Calculated properties

Crystal  Case  Functional  Remark  no. of broken back bonds (whole cell)
initially bare α-quartz SiO2(0001), closed by siloxane bridges, after replacing 2.8 O per nm² by S  1.44 nm² cell  r²SCAN+rVV10  -  0
initially bare Si0.5Ge0.5(100), with buckled dimers (p(2×2)), after adsorbing 8.2 Br per nm²  1.23 nm² cell  r²SCAN+rVV10  a rebuilt layer, which a real surface needn't reach; one random arrangement of the alloy  13
initially bare tetragonal SrTiO3(001), TiO2-ended, after replacing 5.0 O per nm² by S  1.21 nm² cell  r²SCAN+rVV10  a rebuilt layer, which a real surface needn't reach  9
Co(0001) surface carrying 9.5 adsorbed hydrogen atoms per nm², with no termination before adsorption  0.63 nm² cell  r²SCAN+rVV10  -  0
Si(110), with one H on each top Si atom, after replacing 4.8 H per nm² by I  1.25 nm² cell  r²SCAN+rVV10  -  0
initially bare NbN(100), after replacing 1.3 N per nm² by O  0.78 nm² cell  r²SCAN+rVV10  a rebuilt layer, which a real surface needn't reach  1
diamond(100)-(2×1), with one H on each dimer atom, after adsorbing 7.9 O per nm²  1.01 nm² cell  r²SCAN+rVV10  -  0
TiN(100) surface carrying 1.4 adsorbed iodine atoms per nm², with no adsorbates beforehand  0.71 nm² cell  r²SCAN+rVV10  -  0
initially bare ZrN(100), after adsorbing 2.4 I per nm²  0.84 nm² cell  r²SCAN+rVV10  -  0
β-Si3N4(10-10) with 4.5 NH2 and 4.5 NH per nm², after adsorbing 6.0 HCl per nm²  1.32 nm² cell  r²SCAN+rVV10  -  0
Ru(10-10) surface carrying 26.2 adsorbed hydrogen atoms per nm², with no termination before adsorption  0.92 nm² cell  r²SCAN+rVV10  r2SCAN+rVV10's magnetism here may be an artefact  0
4H-SiC(000-1), with one H on each top C atom, after adsorbing 6.1 HF per nm²  0.98 nm² cell  r²SCAN+rVV10  a rebuilt layer, which a real surface needn't reach; on the hexagonally stacked one of this polytype's two terraces  6